{"compound": "reaction Co(tmeda)Cl2* → Co(CH3N(CH2)CH2CH2N(CH3)CH3)Cl2* + H* on Si-terminated CoSi2(111) precovered with 16.1 Si per nm²", "system": "1.49 nm² cell, tmeda: tetramethylethylenediamine", "method": "optB88-vdW//rev-vdW-DF2", "remark": "the same calculation in rev-vdW-DF2 missed its lab check on clean surfaces' barriers; only an estimate, as no saddle converged; a reactant or product has no intact minimum", "TS energy vs. gas-phase reactant [eV]": -0.09}
{"compound": "V2N", "space_group": "P-31m, No. 162", "system": "diffusion of interstitial Li", "method": "DFT-r2SCAN", "Bader charge on Li in the most stable configuration [e]": 0.74, "local magnetic moment on Li in the most stable configuration [μB]": 0, "defect relaxation volume in the ground state [Å³]": 5.5, "closest Li-V contact in the lowest-energy structure [Å]": 2.17, "closest Li-N contact in the lowest-energy structure [Å]": 2.17}
{"compound": "single Ag atom adsorbed on Au(111) at a biaxial strain of −3%", "method": "transition-state theory on r2SCAN+rVV10", "remark": "not checked against measurements; only a scale, as the barrier is under 3 kT", "site-to-site jump frequency per path along the easiest direction at 25 °C [s⁻¹]": 3.2e+11, "site-to-site jump frequency per path along the easiest direction at 100 °C [s⁻¹]": 4.3e+11, "site-to-site jump frequency per path along the easiest direction at 250 °C [s⁻¹]": 6.1e+11, "site-to-site jump frequency per path along the easiest direction at 400 °C [s⁻¹]": 7.3e+11}
{"compound": "amorphous In-Ga-Zn oxide (In:Ga:Zn = 1:3:6)", "system": "O atom (bonded to 1 In and 3 Zn; 2.78 Å from the defect) at an O vacancy holding one H (charge +1; as H on metal; the missing O was bonded to 1 Ga and 3 Zn; nearest metals Ga at 1.8 Å, Zn at 2.0 Å, Zn at 2.3 Å, Zn at 2.8 Å and Ga at 3.4 Å)", "method": "DFT-r2SCAN", "remark": "such values missed their lab check; a learned potential made the glass", "C_Q(¹⁷O) [MHz]": -1.60, "EFG asymmetry parameter η": 0.89}
{"compound": "gaseous SbOCl2", "system": "name: dichlorooxoantimony", "method": "binary-encounter-Bethe (BEB) theory on G0W0 levels//ωB97X-D3(BJ)", "remark": "not checked against measurements", "⟨σ_ion v⟩ for Maxwellian electrons at kT_e = 2 eV [m³/s]": 2.1e-16, "⟨σ_ion v⟩ for Maxwellian electrons at kT_e = 3 eV [m³/s]": 2.1e-15, "⟨σ_ion v⟩ for Maxwellian electrons at kT_e = 5 eV [m³/s]": 1.6e-14, "⟨σ_ion v⟩ for Maxwellian electrons at kT_e = 10 eV [m³/s]": 8.5e-14}
{"compound": "γ-InSe (R3m) with Br on 2% of the Se sites (3.4×10²⁰ cm⁻³)", "system": "bulk layered crystal, periodic array of neutral dopants, site beside 3 In (in its layer's upper half, along z), at the undoped r2SCAN+rVV10 lattice, site symmetry 3m, no spin-orbit coupling", "method": "TASK on r2SCAN+rVV10 geometries", "remark": "the same calculation in HSE06 missed its lab check; another form is close in energy, and other methods may prefer it; the sampled k-points may miss some valleys", "optical band gap widening (undoped host, same electron concentration, jellium background) [eV]": 0.739, "electron effective mass from the plasma frequency (undoped host in jellium, same n) [m₀]": 0.361, "unscreened plasma frequency of the undoped host with the same number of electrons in a jellium background [eV]": 1.14}
{"compound": "bare Si0.5Ge0.5(100), with buckled dimers (p(2×2))", "system": "O atom (bonded to C, and to Si of the surface) of intact adsorbed HCOOH, coverage 0.82 per nm²", "method": "r2SCAN on r2SCAN+rVV10 geometries", "remark": "one random arrangement of the alloy", "ground-state Bader charge of O [e]": -1.35}
{"compound": "gaseous TaCl4(Me-amd)⁺", "system": "doublet, cation of: tetrachloro(N,N'-dimethylacetamidinato)tantalum", "method": "ωB97X-D3(BJ)", "Hirshfeld charge on Ta [e]": 0.62, "min. signed Hirshfeld charge on one Cl atom [e]": -0.12, "most positive chlorine Hirshfeld atomic charge [e]": -0.04, "net Hirshfeld charge on the N,N'-dimethylacetamidinato (Me-amd) ligand [e]": 0.70, "Hirshfeld ρs(Ta)": 0.00, "lowest Hirshfeld spin population on a single Cl atom": 0.00}
{"compound": "amorphous In-Ga oxide (In:Ga = 1:1)", "system": "O atom (bonded to 3 In; 3.13 Å from the defect) at interstitial H (charge +1; as a hydroxyl; nearest metals Ga at 2.3 Å, Ga at 2.4 Å, Ga at 2.7 Å, Ga at 2.8 Å and In at 2.9 Å)", "method": "LAK on r2SCAN geometries", "remark": "such values missed their lab check; a learned potential made the glass", "C_Q(¹⁷O) [MHz]": 5.60}
{"compound": "one Hf adatom on free-standing monolayer 1H-MoS2 with one Mo replaced by Re", "system": "at its adsorption site", "method": "r2SCAN+rVV10", "remark": "this method missed its lab check", "absolute out-of-plane displacement from the sheet mid-plane [Å]": 2.38}
{"compound": "an As vacancy near the interface of Al2O3 on Ga-terminated GaAs(001)", "system": "1.7 Å into the GaAs from interface 1, the upper cation-terminated (001) face of GaAs against Al2O3", "method": "DFT-HSE06", "remark": "one site in one model; one charge is only metastable; the defect moves or rebonds away from this site; includes a wider rearrangement of the stack; a lower state of another sort isn't counted; this method missed its lab check", "defect transition level (+2/+1) above EV of GaAs [eV]": -0.11}
{"compound": "the aqueous cleavage of the Sn-O bond of Sn(OH)3-OSn(OH)3 (a cluster model of SnO2) by acid hydrolysis with H3O⁺", "system": "6 further explicit waters, etchant at 1 mol/L, hydrolysis", "method": "LC-ωPBE-D3(BJ)/SMD//B3LYP-D4", "remark": "this method missed its lab check; the metal has fewer neighbors than in many solids, so may react far more easily than its film; the metal may hold too few waters; ωB97M-V's barriers on metals are below measured ones; forms with a further bridge, which can be much lower, were left out", "ΔG‡ at 25 °C (maximum rise in G from the reactants or any prior minimum) [kJ mol⁻¹]": 60.6, "log10 of the pseudo-first-order Eyring rate constant per bond in s⁻¹ at 25 °C and 1 mol/L etchant": 2.2}